Relaxed structures from a DFT study of interstitial H near the interface of GeO2 on Ge(111)

They can include metastable forms and reference structures, such as a clean host or a free molecule. Learned potentials proposed many of the starting structures, and made any amorphous part.

A periodic cell (Ge119H5O64, net moment 1 μB), relaxed in r2SCAN:
188
Lattice="12.0419 0 0 -2.007 10.4286 0 0.332 0.7601 27.855" pbc="T T T"
Ge 4.239 0.205 0.804
Ge 6.226 3.688 0.783
Ge 2.132 3.618 0.932
Ge 0.028 7.156 0.947
Ge 4.147 7.228 0.85
Ge 11.954 0.309 0.996
Ge 10.125 3.753 1.13
Ge 8.166 0.245 1.2
Ge 8.212 7.278 1.169
Ge 0.06 9.557 1.476
Ge 4.196 2.53 1.621
Ge 2.131 6.023 1.575
Ge 6.136 6.034 1.596
Ge 0.103 2.588 1.831
Ge 4.12 9.467 1.803
Ge 8.121 2.585 1.862
Ge 10.145 6.043 1.953
Ge 8.119 9.526 2.041
Ge 0.118 9.542 4.049
Ge 4.176 2.548 4.114
Ge 2.128 6.031 4.077
Ge 6.151 6.026 4.103
Ge 4.14 9.508 4.24
Ge 0.136 2.579 4.266
Ge 8.137 2.597 4.294
Ge 10.173 6.043 4.362
Ge 8.157 9.52 4.429
Ge 4.13 4.876 4.931
Ge 2.156 1.402 4.982
Ge 6.134 1.401 5.046
Ge 2.095 8.347 4.957
Ge 10.154 1.445 5.096
Ge 0.167 4.892 5.064
Ge 8.118 4.915 5.077
Ge 6.116 8.309 5.059
Ge 10.207 8.382 5.1
Ge 4.134 4.876 7.405
Ge 2.121 8.351 7.446
Ge 2.157 1.408 7.463
Ge 6.149 1.419 7.492
Ge 10.162 1.443 7.528
Ge 0.167 4.888 7.511
Ge 8.142 4.914 7.518
Ge 6.128 8.331 7.507
Ge 10.19 8.378 7.562
Ge 4.148 0.242 8.281
Ge 8.151 0.239 8.286
Ge 0.129 0.287 8.321
Ge 2.161 3.721 8.326
Ge 6.123 3.75 8.281
Ge 10.165 3.767 8.311
Ge 0.147 7.194 8.345
Ge 4.112 7.163 8.292
Ge 8.137 7.218 8.358
Ge 6.127 3.76 10.726
Ge 2.165 10.68 10.732
Ge 6.157 10.674 10.734
Ge 0.133 0.308 10.774
Ge 2.175 3.728 10.807
Ge 10.167 3.769 10.758
Ge 0.151 7.197 10.794
Ge 4.135 7.151 10.761
Ge 8.12 7.214 10.829
Ge 8.125 2.587 11.47
Ge 0.135 9.546 11.497
Ge 4.153 9.472 11.514
Ge 0.126 2.633 11.613
Ge 4.185 2.551 11.616
Ge 10.151 6.082 11.598
Ge 8.162 9.55 11.6
Ge 2.141 6.038 11.686
Ge 6.104 6.019 11.706
Ge 8.171 2.605 13.885
Ge 0.14 9.61 13.909
Ge 10.113 6.097 14.046
Ge 4.199 9.439 13.95
Ge 4.226 2.493 14.092
Ge 0.188 2.648 14.081
Ge 8.172 9.555 14.066
Ge 6.083 5.948 14.235
Ge 2.116 6.073 14.187
Ge 6.286 1.286 14.744
Ge 10.147 1.497 14.694
Ge 2.168 1.429 14.834
Ge 8.165 4.844 14.824
Ge 6.199 8.323 14.847
Ge 10.226 8.44 14.756
Ge 2.105 8.483 14.782
Ge 0.041 4.983 14.908
Ge 4.007 4.723 15.065
H 8.385 4.702 16.327
O 6.577 0.627 16.405
O 9.666 1.806 16.393
O 10.524 8.508 16.546
O 1.896 8.881 16.537
O 0.57 0.998 16.627
O 6.456 8.407 16.635
O 3.762 4.25 16.791
H 0.603 1.804 17.177
O 4.02 7.226 17.212
Ge 0.209 5.309 17.358
O 6.332 5.729 17.629
Ge 10.409 9.906 17.557
O 6.488 3.033 17.665
Ge 5.667 7.338 17.764
Ge 2.469 7.809 17.788
O 1.063 3.809 17.869
O 1.463 6.414 17.898
Ge 9.955 1.195 17.988
Ge 6.84 1.349 17.957
O 8.754 10.067 18.104
Ge 2.796 3.756 18.151
O 10.844 5.805 18.284
O 2.999 2.031 18.463
O 8.386 1.085 18.724
O 11.005 2.395 18.716
Ge 6.81 4.413 18.666
O -0.356 9.886 18.743
O 8.519 4.46 18.987
O 5.715 0.721 19.097
O 8.575 7.316 19.253
Ge 9.518 5.835 19.401
O 5.798 7.883 19.412
O 2.644 8.469 19.381
O 3.31 4.704 19.539
Ge 2.292 0.875 19.587
O 6.043 4.235 20.225
Ge 3.021 9.983 20.157
Ge 7.322 7.973 20.296
Ge 11.623 2.483 20.351
O 7.546 9.672 20.518
O 0.996 1.491 20.563
O 1.524 10.732 20.656
O 0.109 4.087 20.75
Ge 4.433 4.493 20.852
O 9.953 5.772 21.079
O 10.289 1.95 21.343
O 4.013 9.719 21.554
O 0.521 6.697 21.659
O 7.198 6.992 21.747
Ge -0.572 5.311 21.819
O 4.503 5.935 21.828
Ge 7.808 10.768 21.836
O 3.968 3.145 21.864
O 0.154 9.463 22.619
O 9.227 10.114 22.627
Ge 5.841 6.563 22.77
O 6.348 10.852 22.77
Ge 0.825 7.87 22.904
H 11.263 4.832 23.233
O 2.523 7.976 23.237
Ge 3.912 9.036 23.159
O 2.08 1.787 23.433
Ge 3.409 2.921 23.496
O 5.269 8.01 23.551
H 6.549 11.052 23.697
O 6.322 5.359 23.983
Ge 0.048 10.559 23.98
O 2.818 4.426 24.169
O -0.094 7.359 24.307
Ge 9.186 9.799 24.326
O 4.018 10.254 24.415
O 8.773 8.125 24.485
O 4.669 2.338 24.571
O -1.325 10.246 24.99
O 7.971 10.842 25.023
O 1.327 10.257 25.136
Ge 4.818 0.733 25.289
O 9.974 3.099 25.732
Ge 6.189 5.454 25.74
Ge 2.956 5.038 25.799
O 9.274 5.775 25.825
Ge 0.451 6.732 25.822
O -0.097 5.077 25.946
O 2.186 6.601 25.91
Ge 8.515 7.325 25.999
O 6.81 7.017 26.23
O 4.55 5.498 26.294
Ge 10.128 1.486 26.391
Ge 10.358 4.599 26.567
O 6.889 4.269 26.849
O 5.2 0.902 26.967
O 2.389 3.94 27.03
O -0.106 7.797 27.069
O 11.682 1.361 27.182
H 4.464 8.157 27.19
O 8.703 1.029 27.282
O 8.951 8.392 27.297

A periodic cell (Ge119H5O64, net moment 1 μB), relaxed in r2SCAN:
188
Lattice="12.0419 0 0 -2.007 10.4286 0 0.332 0.7601 27.855" pbc="T T T"
Ge 4.247 0.181 0.806
Ge 6.226 3.669 0.77
Ge 4.144 7.206 0.848
Ge 2.135 3.596 0.916
Ge 11.955 0.28 0.978
Ge 0.023 7.13 0.957
Ge 10.132 3.73 1.113
Ge 8.164 0.219 1.17
Ge 8.214 7.257 1.171
Ge 0.066 9.534 1.464
Ge 4.197 2.507 1.61
Ge 2.13 5.995 1.57
Ge 6.135 6.013 1.591
Ge 0.107 2.559 1.812
Ge 8.124 2.559 1.836
Ge 4.124 9.441 1.803
Ge 10.14 6.013 1.958
Ge 8.115 9.508 2.027
Ge 0.106 9.524 4.026
Ge 4.16 2.528 4.101
Ge 2.111 6.004 4.067
Ge 6.136 6.004 4.097
Ge 0.123 2.552 4.247
Ge 4.13 9.483 4.234
Ge 8.123 2.571 4.27
Ge 10.147 6.011 4.366
Ge 8.144 9.498 4.413
Ge 4.115 4.853 4.92
Ge 2.082 8.321 4.937
Ge 2.144 1.376 4.965
Ge 6.121 1.378 5.026
Ge 0.149 4.861 5.049
Ge 6.107 8.287 5.049
Ge 10.139 1.42 5.074
Ge 8.092 4.88 5.081
Ge 10.198 8.357 5.074
Ge 2.131 1.38 7.446
Ge 4.106 4.851 7.395
Ge 2.097 8.322 7.426
Ge 6.128 1.393 7.473
Ge 10.131 1.416 7.504
Ge 0.137 4.849 7.496
Ge 8.098 4.882 7.53
Ge 6.106 8.302 7.497
Ge 10.163 8.347 7.533
Ge 0.097 0.256 8.288
Ge 2.137 3.691 8.313
Ge 6.072 3.71 8.299
Ge 10.129 3.733 8.299
Ge 4.086 7.139 8.281
Ge 0.119 7.156 8.309
Ge 8.118 7.196 8.349
Ge 2.121 10.644 8.255
Ge 6.12 10.638 8.274
Ge 10.111 3.737 10.747
Ge 2.138 10.648 10.705
Ge 6.127 10.643 10.726
Ge 10.118 10.703 10.739
Ge 2.145 3.705 10.797
Ge 6.05 3.718 10.758
Ge 0.112 7.135 10.753
Ge 4.103 7.123 10.752
Ge 8.08 7.193 10.822
Ge 0.099 9.493 11.386
Ge 8.067 2.552 11.462
Ge 4.125 9.442 11.496
Ge 0.093 2.607 11.562
Ge 10.11 6.048 11.583
Ge 8.134 9.524 11.612
Ge 4.109 2.49 11.676
Ge 2.109 6.013 11.678
Ge 6.07 5.988 11.701
Ge 0.095 9.465 13.778
Ge 8.051 2.599 13.877
Ge 4.167 9.422 13.929
Ge 0.052 2.68 14.021
Ge 10.053 6.044 14.027
Ge 8.131 9.558 14.089
Ge 4.11 2.465 14.2
Ge 6.021 5.936 14.216
Ge 2.071 6.05 14.177
Ge 1.969 1.305 14.612
Ge 10.05 1.524 14.666
Ge 10.183 8.381 14.718
Ge 6.198 1.247 14.774
Ge 8.096 4.832 14.826
Ge 6.167 8.304 14.846
Ge 2.083 8.46 14.75
Ge 0 4.995 14.939
Ge 3.961 4.732 15.125
H 8.317 4.711 16.328
O 6.56 0.598 16.43
O 9.816 2.103 16.357
O 1.511 0.901 16.487
O -1.335 8.476 16.477
O 1.875 8.937 16.495
O 6.483 8.391 16.628
O 3.741 4.23 16.86
H 2.098 1.391 17.154
O 4.025 7.291 17.212
Ge 0.203 5.385 17.389
Ge -1.337 9.934 17.392
O 6.59 3.033 17.642
O 6.276 5.732 17.669
O 9.035 10.325 17.652
Ge 5.671 7.366 17.777
Ge 2.471 7.889 17.758
Ge 6.937 1.349 17.944
Ge 10.092 1.354 17.889
O 1.493 6.48 17.884
O 1.03 3.914 17.975
Ge 2.748 3.818 18.218
O 10.88 5.928 18.348
O 2.86 2.021 18.403
O 8.53 1.004 18.574
Ge 6.84 4.418 18.659
O 11.018 2.494 18.809
O -0.324 9.907 18.803
O 8.552 4.492 18.961
O 5.866 0.815 19.189
O 8.549 7.329 19.222
O 2.619 8.599 19.33
Ge 9.521 5.876 19.413
O 5.804 7.961 19.411
O 3.302 4.651 19.645
Ge 2.292 0.896 19.674
O 6.083 4.204 20.217
Ge 3.081 10.055 20.16
Ge 7.339 8.033 20.277
Ge 11.641 2.532 20.435
O 7.718 9.724 20.407
O 1.012 1.523 20.642
O 1.607 10.855 20.675
O 0.128 4.122 20.862
Ge 4.5 4.485 20.897
O 9.924 5.789 21.097
O 10.322 1.968 21.426
O 4.042 9.682 21.546
O 0.489 6.749 21.667
O 4.574 5.967 21.805
O 7.217 7.112 21.764
Ge 7.878 10.748 21.809
O 4.08 3.145 21.929
Ge -0.603 5.37 21.869
O 0.211 9.517 22.611
O 9.276 10.07 22.611
O 6.392 10.731 22.704
Ge 5.879 6.607 22.785
Ge 0.835 7.907 22.915
O 2.537 7.977 23.239
Ge 3.92 9.042 23.168
H 11.207 4.932 23.291
O 2.116 1.818 23.448
Ge 3.447 2.947 23.538
O 5.262 8.015 23.597
H 6.558 10.946 23.636
O 6.364 5.384 23.971
Ge 0.078 10.59 23.993
O 2.843 4.466 24.157
O -0.088 7.418 24.319
Ge 9.216 9.787 24.318
O 4.028 10.306 24.372
O 8.813 8.114 24.488
O 4.68 2.374 24.646
O -1.303 10.261 24.983
O 7.99 10.838 24.981
O 1.352 10.275 25.147
Ge 4.845 0.748 25.31
O 9.983 3.085 25.711
Ge 6.205 5.464 25.733
Ge 2.966 5.067 25.796
O 9.272 5.755 25.819
Ge 0.444 6.735 25.819
O -0.099 5.076 25.887
O 2.18 6.621 25.909
Ge 8.538 7.316 26.003
O 6.829 7.024 26.224
O 4.561 5.541 26.268
Ge 10.13 1.47 26.366
Ge 10.373 4.583 26.548
O 6.881 4.26 26.83
O 5.255 0.858 26.98
O 2.404 3.945 27.003
O -0.134 7.763 27.082
O 8.704 1.002 27.248
O 11.681 1.336 27.163
H 4.464 8.139 27.188
O 8.968 8.382 27.301

A periodic cell (Ge119H5O64, net moment 1 μB), relaxed in r2SCAN:
188
Lattice="12.0419 0 0 -2.007 10.4286 0 0.332 0.7601 27.855" pbc="T T T"
Ge 4.227 0.214 0.795
Ge 6.213 3.689 0.81
Ge 2.117 3.625 0.939
Ge 4.137 7.23 0.86
Ge 11.944 0.311 0.996
Ge 0.015 7.164 0.962
Ge 10.118 3.759 1.141
Ge 8.162 0.245 1.196
Ge 8.2 7.283 1.193
Ge 0.051 9.566 1.482
Ge 4.18 2.533 1.629
Ge 2.118 6.028 1.582
Ge 6.125 6.038 1.611
Ge 0.092 2.589 1.841
Ge 4.109 9.474 1.798
Ge 8.116 2.584 1.869
Ge 10.135 6.047 1.968
Ge 8.111 9.533 2.054
Ge 4.162 2.548 4.122
Ge 2.118 6.034 4.082
Ge 6.143 6.026 4.115
Ge 0.108 9.547 4.055
Ge 4.129 9.51 4.238
Ge 0.126 2.581 4.277
Ge 8.129 2.593 4.303
Ge 10.162 6.045 4.376
Ge 8.148 9.524 4.441
Ge 4.119 4.878 4.935
Ge 2.145 1.403 4.996
Ge 2.085 8.349 4.961
Ge 6.122 1.401 5.052
Ge 10.147 1.446 5.112
Ge 0.158 4.898 5.074
Ge 8.109 4.912 5.088
Ge 6.105 8.311 5.064
Ge 10.198 8.385 5.109
Ge 4.126 4.879 7.406
Ge 2.11 8.35 7.449
Ge 2.147 1.408 7.477
Ge 6.139 1.413 7.5
Ge 10.156 1.441 7.543
Ge 0.16 4.898 7.521
Ge 8.138 4.912 7.531
Ge 6.117 8.327 7.512
Ge 10.182 8.38 7.572
Ge 4.137 0.235 8.292
Ge 8.143 0.233 8.29
Ge 0.122 0.285 8.34
Ge 2.154 3.727 8.324
Ge 6.112 3.748 8.279
Ge 10.166 3.766 8.319
Ge 4.099 7.164 8.3
Ge 0.136 7.202 8.367
Ge 8.13 7.219 8.366
Ge 6.133 3.765 10.723
Ge 2.158 10.668 10.743
Ge 6.151 10.664 10.735
Ge 12.163 0.299 10.795
Ge 2.176 3.746 10.799
Ge 10.18 3.769 10.764
Ge 0.141 7.21 10.822
Ge 4.118 7.151 10.77
Ge 8.116 7.213 10.838
Ge 8.132 2.582 11.446
Ge 4.151 9.468 11.534
Ge 0.124 9.558 11.548
Ge 4.178 2.548 11.588
Ge 0.145 2.631 11.609
Ge 10.143 6.076 11.616
Ge 8.148 9.544 11.628
Ge 2.124 6.046 11.714
Ge 6.093 6.022 11.702
Ge 8.179 2.586 13.848
Ge 4.234 2.495 14.039
Ge 4.208 9.426 13.973
Ge 0.137 9.559 13.967
Ge 0.157 2.706 14.067
Ge 10.076 6.059 14.062
Ge 8.175 9.547 14.096
Ge 6.061 5.94 14.22
Ge 2.071 6.082 14.221
Ge 6.3 1.286 14.711
Ge 10.162 1.498 14.715
Ge 8.127 4.806 14.812
Ge 10.199 8.377 14.813
Ge 2.125 8.486 14.827
Ge 6.209 8.309 14.883
Ge 3.966 4.72 15.037
Ge 0.002 4.979 14.962
Ge 1.782 1.24 15.138
H 2.84 1.649 16.17
O 0.418 0.765 16.268
H 8.315 4.645 16.317
O 6.761 0.731 16.351
O 9.709 1.898 16.394
O 10.392 8.369 16.616
O 1.95 8.938 16.567
O 6.501 8.336 16.668
O 3.751 4.264 16.752
O 4.03 7.267 17.23
Ge 0.192 5.243 17.419
Ge 10.414 9.909 17.452
O 6.278 5.645 17.626
O 1.497 6.394 17.636
Ge 5.673 7.279 17.788
Ge 2.462 7.806 17.801
O 6.272 2.924 17.945
Ge 6.88 1.287 17.986
Ge 10.027 1.339 18.002
O 1.109 3.838 18.027
Ge 2.85 3.834 18.175
O 8.87 10.243 18.213
O 10.939 5.833 18.445
O 3.169 2.141 18.523
O -0.23 9.987 18.505
O 8.447 1.191 18.735
Ge 6.78 4.386 18.729
O 10.948 2.618 18.761
O 3.873 10.596 18.84
O 8.515 4.436 18.88
O 8.6 7.264 19.336
Ge 9.516 5.762 19.437
Ge 2.351 0.914 19.475
O 3.434 4.837 19.499
O 5.804 7.755 19.456
O 2.476 8.315 19.461
Ge 3.007 9.847 20.126
Ge 11.681 2.503 20.346
O 6.115 4.393 20.347
Ge 7.32 7.931 20.337
O 1.01 1.436 20.441
O 7.478 9.645 20.48
O 1.589 10.767 20.549
O 0.225 4.035 20.921
Ge 4.458 4.585 20.884
O 9.907 5.553 21.114
O 10.36 1.909 21.33
O 3.987 9.659 21.545
O 0.426 6.709 21.674
O 3.941 3.215 21.844
O 7.208 7.036 21.841
Ge 7.806 10.745 21.78
Ge -0.587 5.266 21.884
O 4.481 5.997 21.903
O 0.18 9.493 22.584
O 9.183 10.019 22.588
O 6.343 10.879 22.71
Ge 5.836 6.603 22.835
Ge 0.788 7.881 22.903
Ge 3.873 9.028 23.172
H 11.248 4.859 23.32
O 2.488 7.961 23.253
O 2.064 1.81 23.378
Ge 3.378 2.958 23.472
H 8.547 0.701 23.625
O 5.238 8.038 23.623
Ge 0.027 10.587 23.944
O 6.314 5.379 24.027
O 2.773 4.446 24.175
O -0.125 7.418 24.327
Ge 9.152 9.792 24.298
O 3.965 10.293 24.382
O 8.739 8.125 24.516
O 4.633 2.375 24.558
O -1.356 10.268 24.936
O 7.965 10.872 24.988
O 1.28 10.304 25.134
Ge 4.778 0.769 25.274
O 9.965 3.108 25.749
Ge 2.925 5.051 25.806
Ge 6.165 5.461 25.779
Ge 0.428 6.761 25.827
O -0.124 5.105 25.935
O 9.238 5.777 25.863
O 2.162 6.618 25.922
Ge 8.489 7.333 26.033
O 4.519 5.498 26.316
O 6.785 7.021 26.284
Ge 10.128 1.485 26.381
Ge 10.347 4.61 26.578
O 6.861 4.266 26.877
O 5.172 0.927 26.952
O 2.353 3.954 27.038
O -0.128 7.81 27.088
O 11.679 1.35 27.179
H 4.454 8.151 27.199
O 8.711 1.013 27.28
O 8.936 8.403 27.323

A periodic cell (Ge119H5O64, net moment 1 μB), relaxed in r2SCAN:
188
Lattice="12.0419 0 0 -2.007 10.4286 0 0.332 0.7601 27.855" pbc="T T T"
Ge 4.239 0.211 0.793
Ge 6.22 3.69 0.8
Ge 2.124 3.629 0.938
Ge 4.145 7.233 0.851
Ge 11.956 0.311 0.992
Ge 0.024 7.166 0.95
Ge 10.131 3.759 1.13
Ge 8.172 0.249 1.189
Ge 8.207 7.282 1.185
Ge 0.061 9.566 1.479
Ge 4.189 2.533 1.621
Ge 2.127 6.033 1.577
Ge 6.131 6.039 1.604
Ge 0.101 2.588 1.839
Ge 4.122 9.476 1.796
Ge 8.126 2.588 1.859
Ge 10.145 6.048 1.956
Ge 8.12 9.534 2.045
Ge 4.17 2.552 4.116
Ge 2.127 6.04 4.077
Ge 6.148 6.032 4.107
Ge 0.117 9.55 4.052
Ge 4.139 9.516 4.236
Ge 0.133 2.582 4.273
Ge 8.138 2.602 4.294
Ge 10.172 6.048 4.364
Ge 8.155 9.528 4.434
Ge 4.127 4.882 4.932
Ge 2.154 1.407 4.992
Ge 6.132 1.408 5.046
Ge 2.095 8.355 4.958
Ge 10.151 1.451 5.107
Ge 0.168 4.9 5.063
Ge 8.116 4.922 5.077
Ge 6.114 8.316 5.061
Ge 10.205 8.388 5.1
Ge 4.133 4.884 7.406
Ge 2.119 8.359 7.447
Ge 2.155 1.414 7.473
Ge 6.148 1.425 7.494
Ge 10.16 1.451 7.54
Ge 0.171 4.899 7.508
Ge 8.142 4.924 7.518
Ge 6.126 8.337 7.51
Ge 10.189 8.384 7.562
Ge 4.148 0.246 8.288
Ge 8.147 0.243 8.293
Ge 0.127 0.29 8.329
Ge 2.162 3.731 8.327
Ge 6.123 3.758 8.277
Ge 10.169 3.782 8.304
Ge 0.144 7.202 8.348
Ge 4.108 7.172 8.296
Ge 8.137 7.228 8.363
Ge 6.131 3.77 10.721
Ge 10.179 3.788 10.747
Ge 2.166 10.683 10.741
Ge 6.152 10.678 10.742
Ge 0.131 0.309 10.783
Ge 2.18 3.74 10.806
Ge 0.147 7.206 10.8
Ge 4.127 7.162 10.766
Ge 8.12 7.227 10.838
Ge 8.142 2.602 11.441
Ge 4.15 9.476 11.543
Ge 0.136 9.552 11.513
Ge 0.13 2.639 11.597
Ge 4.19 2.558 11.608
Ge 10.148 6.094 11.616
Ge 8.156 9.562 11.622
Ge 2.133 6.047 11.694
Ge 6.101 6.031 11.695
Ge 8.192 2.629 13.845
Ge 0.139 9.616 13.929
Ge 4.188 9.45 13.989
Ge 4.227 2.51 14.081
Ge 0.189 2.641 14.056
Ge 10.106 6.11 14.072
Ge 8.157 9.568 14.097
Ge 6.073 5.964 14.216
Ge 2.094 6.083 14.198
Ge 6.312 1.329 14.699
Ge 10.149 1.518 14.71
Ge 2.172 1.442 14.83
Ge 8.147 4.852 14.814
Ge 2.092 8.486 14.826
Ge 10.216 8.461 14.786
Ge 0.026 4.957 14.907
Ge 6.192 8.323 14.882
Ge 4 4.744 15.034
O 6.806 0.767 16.335
H 8.323 4.678 16.32
O 9.755 1.912 16.413
O 0.624 1.06 16.65
O 10.501 8.559 16.575
O 1.87 8.856 16.585
O 6.479 8.333 16.669
O 3.773 4.263 16.753
H 0.688 1.874 17.192
O 4.011 7.251 17.242
Ge 0.2 5.214 17.363
O 6.273 5.639 17.642
Ge -1.601 9.97 17.575
O 1.507 6.305 17.785
Ge 5.659 7.274 17.788
Ge 2.435 7.757 17.823
O 1.106 3.743 17.891
Ge 6.858 1.282 17.981
Ge 9.991 1.3 18.015
O 6.217 2.905 17.988
Ge 2.851 3.769 18.137
O 8.8 10.175 18.155
O 10.888 5.765 18.346
O 3.11 2.051 18.451
Ge 6.761 4.373 18.741
O -0.291 9.911 18.726
O 8.42 1.204 18.755
O 11.013 2.505 18.774
O 3.874 10.537 18.79
O 8.496 4.397 18.896
O 8.572 7.237 19.292
Ge 9.505 5.744 19.396
O 5.793 7.773 19.45
O 3.387 4.735 19.509
O 2.454 8.306 19.475
Ge 2.383 0.894 19.557
Ge 3.043 9.822 20.121
Ge 7.317 7.917 20.321
Ge 11.692 2.483 20.388
O 6.097 4.395 20.358
O 1.077 1.496 20.53
O 7.521 9.628 20.483
O 1.671 10.798 20.589
O 0.196 4.057 20.876
Ge 4.435 4.554 20.888
O 9.909 5.592 21.076
O 10.363 1.893 21.357
O 4.05 9.63 21.519
O 0.427 6.724 21.652
O 7.193 7.019 21.823
Ge 7.822 10.717 21.799
O 3.947 3.188 21.866
Ge -0.595 5.29 21.856
O 4.456 5.984 21.885
O 0.181 9.509 22.573
O 9.212 10.014 22.601
O 6.357 10.836 22.723
Ge 5.82 6.58 22.816
Ge 0.793 7.895 22.881
O 2.495 7.976 23.212
Ge 3.893 9.026 23.156
H 11.234 4.874 23.289
O 2.06 1.811 23.42
Ge 3.382 2.951 23.496
H 8.556 0.654 23.64
O 5.236 8.012 23.62
O 6.294 5.357 24.011
Ge 0.037 10.579 23.956
O 2.783 4.449 24.176
O -0.114 7.429 24.307
Ge 9.172 9.778 24.311
O 3.981 10.297 24.358
O 8.75 8.111 24.509
O 4.638 2.369 24.579
O -1.337 10.244 24.955
O 7.981 10.862 24.989
O 1.304 10.279 25.124
Ge 4.795 0.754 25.274
O 9.989 3.103 25.735
Ge 2.925 5.059 25.806
Ge 6.161 5.451 25.766
Ge 0.434 6.772 25.811
O -0.118 5.116 25.907
O 9.238 5.763 25.857
O 2.169 6.631 25.901
Ge 8.491 7.319 26.025
O 4.521 5.498 26.318
O 6.786 7.013 26.26
Ge 10.142 1.484 26.376
Ge 10.364 4.607 26.567
O 6.861 4.26 26.865
O 5.192 0.895 26.951
O 2.343 3.967 27.035
O -0.122 7.815 27.075
O 11.693 1.347 27.173
H 4.462 8.159 27.19
O 8.72 1.02 27.271
O 8.935 8.396 27.31

A periodic cell (Ge119H5O64, charge +1), relaxed in r2SCAN:
188
Lattice="12.0419 0 0 -2.007 10.4286 0 0.332 0.7601 27.855" pbc="T T T"
Ge 4.209 0.201 0.797
Ge 6.196 3.685 0.827
Ge 2.099 3.623 0.93
Ge 4.115 7.225 0.855
Ge 11.917 0.3 0.973
Ge -0.005 7.157 0.983
Ge 10.1 3.754 1.131
Ge 8.14 0.24 1.17
Ge 8.185 7.279 1.199
Ge 0.026 9.56 1.476
Ge 4.158 2.523 1.621
Ge 2.101 6.022 1.583
Ge 6.105 6.037 1.603
Ge 0.072 2.576 1.817
Ge 4.094 9.467 1.793
Ge 8.101 2.574 1.86
Ge 10.111 6.032 1.974
Ge 8.085 9.531 2.04
Ge 0.081 9.529 4.044
Ge 4.135 2.529 4.112
Ge 2.093 6.016 4.079
Ge 6.111 6.014 4.103
Ge 4.106 9.496 4.232
Ge 0.101 2.556 4.253
Ge 8.104 2.577 4.292
Ge 10.127 6.014 4.378
Ge 8.117 9.509 4.426
Ge 4.094 4.858 4.925
Ge 2.06 8.333 4.948
Ge 2.118 1.382 4.981
Ge 6.098 1.387 5.04
Ge 10.119 1.43 5.092
Ge 0.132 4.867 5.052
Ge 8.063 4.892 5.086
Ge 6.078 8.293 5.054
Ge 10.165 8.359 5.081
Ge 4.095 4.854 7.394
Ge 2.081 8.327 7.436
Ge 2.117 1.376 7.46
Ge 6.111 1.394 7.488
Ge 10.121 1.417 7.519
Ge 0.128 4.853 7.494
Ge 8.072 4.884 7.532
Ge 6.085 8.308 7.501
Ge 10.144 8.338 7.536
Ge 12.124 0.241 8.289
Ge 2.13 3.693 8.303
Ge 6.052 3.711 8.311
Ge 10.113 3.749 8.277
Ge 4.067 7.139 8.285
Ge 0.103 7.156 8.313
Ge 2.106 10.644 8.274
Ge 6.107 10.639 8.277
Ge 8.093 7.195 8.356
Ge 10.103 3.749 10.712
Ge 2.138 10.641 10.724
Ge 6.125 10.638 10.722
Ge 10.114 10.658 10.733
Ge 2.153 3.697 10.78
Ge 6.041 3.704 10.771
Ge 0.104 7.144 10.758
Ge 4.094 7.128 10.757
Ge 8.064 7.193 10.833
Ge 0.08 2.584 11.446
Ge 8.079 2.553 11.431
Ge 0.104 9.49 11.433
Ge 4.13 9.447 11.524
Ge 10.1 6.051 11.586
Ge 8.111 9.52 11.648
Ge 4.096 2.474 11.698
Ge 2.091 6.005 11.669
Ge 6.053 5.986 11.7
Ge 8.084 2.577 13.831
Ge 0.112 9.462 13.829
Ge 0.077 2.539 13.873
Ge 4.197 9.422 13.964
Ge 10.023 6.06 14.06
Ge 8.131 9.523 14.143
Ge 4.092 2.398 14.224
Ge 6.044 5.929 14.215
Ge 2.111 6.069 14.196
Ge 0.02 4.869 14.573
Ge 10.064 1.502 14.673
Ge 1.942 1.262 14.752
Ge 6.245 1.274 14.767
Ge 8.09 4.781 14.824
Ge 10.207 8.401 14.798
Ge 2.112 8.484 14.783
Ge 6.162 8.275 14.929
Ge 3.981 4.696 15.031
O 9.983 2.162 16.336
H 8.278 4.633 16.328
O 6.915 0.814 16.365
O 1.258 1.071 16.406
H -0.276 4.77 16.419
O 10.615 8.58 16.546
O 2.087 9.026 16.51
O 3.688 4.286 16.741
O 6.428 8.274 16.712
O 3.983 7.127 17.298
O 1.28 6.627 17.373
Ge -1.288 10.121 17.362
O 6.289 5.58 17.705
Ge 0.273 5.306 17.846
Ge 5.636 7.2 17.847
Ge 2.458 7.856 17.757
Ge 10.206 1.529 17.935
Ge 7.01 1.276 18.031
O 9.139 10.481 17.952
O 6.299 2.87 18.15
Ge 3.047 3.824 18.268
O 1.311 4.042 18.423
O 3.283 2.119 18.513
O -0.105 9.978 18.641
O 8.638 1.267 18.653
O 11.109 2.772 18.78
Ge 6.863 4.368 18.831
O 11.01 5.96 18.754
O 8.609 4.434 18.883
O 4.116 10.473 18.865
O 8.566 7.21 19.422
O 2.454 8.344 19.419
Ge 2.499 0.932 19.548
O 3.748 4.843 19.503
O 5.781 7.728 19.498
Ge 9.503 5.75 19.622
Ge 3.131 9.809 20.127
Ge 11.802 2.557 20.389
Ge 7.296 7.966 20.366
O 7.566 9.676 20.354
O 1.166 1.536 20.478
O 6.314 4.453 20.494
O 1.787 10.825 20.586
Ge 4.635 4.608 20.988
O 0.25 4.079 21.058
O 10.445 1.899 21.266
O 9.844 5.469 21.294
O 4.091 9.499 21.532
O 0.339 6.744 21.719
Ge 7.853 10.745 21.698
O 4.035 3.24 21.892
O 7.207 7.213 21.941
Ge -0.607 5.274 22.026
O 4.552 6.041 21.96
O 0.183 9.548 22.573
O 9.178 9.986 22.553
O 6.368 10.898 22.587
Ge 5.868 6.678 22.929
Ge 0.751 7.928 22.923
Ge 3.854 9.021 23.201
O 2.456 7.974 23.251
O 2.087 1.858 23.364
H 8.548 0.745 23.5
Ge 3.4 3.002 23.503
H 11.285 4.881 23.471
O 5.191 8.047 23.763
Ge 0.017 10.638 23.939
O 6.367 5.418 24.066
O 2.781 4.498 24.169
Ge 9.13 9.813 24.272
O 3.92 10.374 24.305
O -0.15 7.485 24.359
O 8.723 8.15 24.529
O 4.613 2.43 24.638
O -1.386 10.328 24.901
O 7.94 10.908 24.935
O 1.255 10.341 25.139
Ge 4.76 0.795 25.286
O 9.957 3.124 25.734
Ge 2.924 5.09 25.808
Ge 6.173 5.48 25.816
Ge 0.414 6.787 25.84
O -0.135 5.128 25.925
O 9.229 5.794 25.856
O 2.149 6.652 25.926
Ge 8.492 7.354 26.046
O 4.518 5.532 26.322
O 6.793 7.037 26.331
Ge 10.104 1.493 26.351
Ge 10.336 4.622 26.569
O 6.852 4.266 26.896
O 5.178 0.878 26.962
O 2.345 3.978 27.023
O -0.151 7.815 27.111
O 11.65 1.336 27.157
H 4.429 8.149 27.195
O 8.69 1.014 27.254
O 8.948 8.415 27.339
